At the hybrid DFT (HSE06) level, Ta at an interstitial site in monoclinic hafnium dioxide (charge 0, spin 1/2, about C1 symmetry, nucleus: Hf with 7 O at 2.03 to 2.26 Å, 5.19 Å from the atom with the most spin) (remark: hardly checked against measurements for such a metal; the orbital term is left out, and may be large; the isotropic part lacks core polarization) shows an isotropic ¹⁷⁷Hf hyperfine coupling a of 11.0 MHz and an axial ¹⁷⁷Hf hyperfine coupling b (A∥ = a + 2b) of 0.47 MHz.